First-principles data

compound & symmetry & system & theory & remark & result \\
\hline
zincblende aluminium arsenide & F$\bar{4}$3m & hydrogen in an interstitial position complexed with a carbon atom occupying an arsenic lattice site, charge -2, C2v symmetry, local vibrational mode: the 3rd highest of 14, a bend or wag of H across its bonds to Al and Al & DFT-r2SCAN & - & change in harmonic wavenumber upon deuteration at the defect's H site -237.0 1/cm; harmonic isotopic frequency ratio ω_H/ω$_{D}$ (D substituted for the H atom of the defect) 1.419; change in harmonic wavenumber when the defect's carbon-12 atom is replaced by carbon-13 -0.9 1/cm \\
4H-carborundum & P6$_{3}$mc & scandium atom occupying a silicon lattice site complexed with a boron atom occupying a silicon lattice site, 4H polytype, charge 0, C1 symmetry, local vibrational mode: the 2nd highest of 3, mostly of atoms other than the defect's B, in a phonon gap & DFT-r2SCAN & its lab check passed, but had no case like this & Δω$_{harm}$ (¹¹B→¹⁰B at defect B) 0.6 1/cm \\
wurtzite ZnO & P63mc & Li on Zn's site, charge -1, C3v symmetry, local vibrational mode: the highest of 2, 2-fold degenerate, in a phonon gap & DFT-r2SCAN & its lab check passed, but had no case like this & harmonic frequency shift on replacing the defect's ⁷Li with ⁶Li 2.6 1/cm \\
C & Fd-3m & Sn on C's site next to interstitial C, charge -1, Cs symmetry, local vibrational mode: the 2nd highest of 5 found about its light atoms & DFT-r2SCAN & the defect has a further local mode, which wasn't calculated & change in harmonic wavenumber when the defect's carbon-12 atom is replaced by carbon-13 -33.6 1/cm \\
wurtzite AlN & P63mc & B on Al's site next to interstitial N, charge +2, Cs symmetry, local vibrational mode: the 2nd highest of 5 & DFT-r2SCAN & - & Δω$_{harm}$ (¹¹B→¹⁰B at defect B) 35.7 1/cm \\
zinc-blende GaAs & F-43m & N on As's site next to O on As's site, charge +1, Cs symmetry, local vibrational mode: the highest of 6, mainly a stretch of Ga-N & DFT-r2SCAN & - & ν$_{harm}$(¹⁵N) − ν$_{harm}$(¹⁴N) for isotopic substitution of the defect N -16.3 1/cm \\
cubic MgO (magnesium monoxide) & Fm$\bar{3}$m & titanium atom occupying a magnesium lattice site complexed with a boron atom occupying a magnesium lattice site, charge -1, Cs symmetry, local vibrational mode: the only one, mainly a stretch of O-B & DFT-r2SCAN & its lab check passed, but had no case like this & Δω$_{harm}$ (¹¹B→¹⁰B at defect B) 27.0 1/cm; harmonic wavenumber shift Δν for ¹⁸O-for-¹⁶O substitution at one oxygen atom 1.37 Å from the defect's boron -26.7 1/cm \\
α-gallium mononitride & - & nitrogen interstitial complexed with a boron atom occupying a gallium lattice site, charge 0, Cs symmetry, local vibrational mode: the highest of 10, an asymmetric N-N-B stretch & DFT-r2SCAN & - & ν$_{harm}$(¹⁵N) − ν$_{harm}$(¹⁴N) for isotopic substitution of the defect N -26.3 1/cm; Δω$_{harm}$ (¹¹B→¹⁰B at defect B) 6.7 1/cm; ¹⁴N → ¹⁵N isotope shift of the harmonic frequency for an N atom 1.36 Å from the defect N atom -12.3 1/cm \\
α-Al2O3 & R-3c & C on Al's site next to Mg on Al's site, charge -1, C1 symmetry, local vibrational mode: the highest of 2, mainly a stretch of O-C & DFT-r2SCAN & its lab check passed, but had no case like this & change in harmonic wavenumber when the defect's carbon-12 atom is replaced by carbon-13 -30.8 1/cm; harmonic wavenumber shift Δν for ¹⁸O-for-¹⁶O substitution at one oxygen atom 1.37 Å from the defect's carbon -11.8 1/cm \\
HfZrO$_{4}$ (hafnium zirconate) & Pc & nitrogen atom occupying an oxygen lattice site complexed with an aluminum atom occupying a hafnium lattice site, polar orthorhombic phase, Hf and Zr in alternate (001) planes, charge +3, at a 3-fold site of O, C1 symmetry, local vibrational mode: the highest of 2 & DFT-r2SCAN & its lab check passed, but had no case like this & ν$_{harm}$(¹⁵N) − ν$_{harm}$(¹⁴N) for isotopic substitution of the defect N -22.6 1/cm \\
cubic boron monoarsenide & - & hydrogen in an interstitial position complexed with a silicon atom occupying an arsenic lattice site, charge 0, Cs symmetry, local vibrational mode: the highest of 9, mainly a stretch of B-H & DFT-r2SCAN & rough, as the stretch pulls hard on its neighbours & change in harmonic wavenumber upon deuteration at the defect's H site -726.1 1/cm; harmonic isotopic frequency ratio ω_H/ω$_{D}$ (D substituted for the H atom of the defect) 1.387; vibrational isotope shift Δν in the harmonic approximation with one B lying 1.22 Å from the defect's H changed from ¹¹B to ¹⁰B 4.4 1/cm \\
rhombohedral LaAlO3 & R-3c & F on O's site next to interstitial H, charge 0, C1 symmetry, local vibrational mode: the 2nd highest of 3 & DFT-r2SCAN & - & change in harmonic wavenumber upon deuteration at the defect's H site -389.6 1/cm; harmonic isotopic frequency ratio ω_H/ω$_{D}$ (D substituted for the H atom of the defect) 1.389 \\
zinc-blende InP & F-43m & N on P's site next to Si on In's site, charge +1, C3v symmetry, local vibrational mode: the 6th highest of 6, 2-fold degenerate, in a phonon gap & DFT-r2SCAN & its lab check passed, but had no case like this & ²⁸Si→³⁰Si isotope shift of the harmonic frequency for the defect's Si atom -2.0 1/cm; ν$_{harm}$(¹⁵N) − ν$_{harm}$(¹⁴N) for isotopic substitution of the defect N -0.8 1/cm \\
hexagonal lanthanum sesquioxide & P$\bar{3}$m1 & germanium atom occupying a lanthanum lattice site complexed with an aluminum atom occupying a lanthanum lattice site, charge -3, at a 4-fold site of O, C1 symmetry, local vibrational mode: the highest of 4, mainly a stretch of O-Al & DFT-r2SCAN & its lab check passed, but had no case like this & harmonic wavenumber shift Δν for ¹⁸O-for-¹⁶O substitution at one oxygen atom 1.75 Å from the defect's aluminum -21.7 1/cm \\
α-quartz GeO2 & P3121 & Si on Ge's site next to Y on Ge's site, charge -1, C1 symmetry, local vibrational mode: the 7th highest of 7, in a phonon gap & DFT-r2SCAN & its lab check passed, but had no case like this; the structure may be metastable in r2SCAN & ²⁸Si→³⁰Si isotope shift of the harmonic frequency for the defect's Si atom -1.8 1/cm \\
m-hafnium(IV) oxide & - & nitrogen in an interstitial position complexed with a titanium atom occupying a hafnium lattice site, charge +2, C1 symmetry, local vibrational mode: the highest of 2 & DFT-r2SCAN & its lab check passed, but had no case like this & ν$_{harm}$(¹⁵N) − ν$_{harm}$(¹⁴N) for isotopic substitution of the defect N -22.7 1/cm \\
zincblende gallium monophosphide & F$\bar{4}$3m & silicon atom occupying a gallium lattice site complexed with a silicon atom occupying a gallium lattice site, charge 0, Cs symmetry, local vibrational mode: the highest of 6, shared by the defect's Si and Si & DFT-r2SCAN & the structure may be metastable in r2SCAN & harmonic isotope shift for ²⁸Si → ³⁰Si at both Si atoms of the defect -10.0 1/cm \\
alpha-germanium & - & oxygen in an interstitial position complexed with a substitutional carbon atom, at the measured lattice, charge 0, Cs symmetry, local vibrational mode: the highest of 5, an asymmetric Ge-O-Ge stretch & DFT-r2SCAN & - & harmonic ¹⁶O → ¹⁸O isotope shift for the defect O atom -44.6 1/cm \\
2H-moly disulfide & P6$_{3}$/mmc & hydrogen in an interstitial position complexed with a rhenium atom occupying a molybdenum lattice site, 2H polytype, at the measured lattice, charge 0, Cs symmetry, local vibrational mode: the highest of 3, mainly a stretch of S-H & DFT-r2SCAN & - & change in harmonic wavenumber upon deuteration at the defect's H site -618.0 1/cm; harmonic isotopic frequency ratio ω_H/ω$_{D}$ (D substituted for the H atom of the defect) 1.396; harmonic frequency shift Δω for ³⁴S substituting for one ³²S at a distance of 1.39 Å from the defect's hydrogen -1.6 1/cm \\
ZrSiO4 & I41/amd & P on Si's site next to a vacancy of Zr, charge -1, C1 symmetry, local vibrational mode: the 2nd highest of 3 found about its light atoms, mainly a stretch of Si-O, in a phonon gap & DFT-r2SCAN & its lab check passed, but had no case like this & harmonic ¹⁶O → ¹⁸O isotope shift for the defect O atom -24.8 1/cm; harmonic frequency shift on substituting ³⁰Si for ²⁸Si at a neighboring site 1.71 Å from the defect O atom -6.5 1/cm \\
zinc-blende CdTe & F-43m & vacancy of Te next to interstitial H, charge -1, C2v symmetry, local vibrational mode: the 3rd highest of 3, a bend or wag of H across its bonds to Cd and Cd & DFT-r2SCAN & the cell may be too small & change in harmonic wavenumber upon deuteration at the defect's H site -140.2 1/cm; harmonic isotopic frequency ratio ω_H/ω$_{D}$ (D substituted for the H atom of the defect) 1.409 \\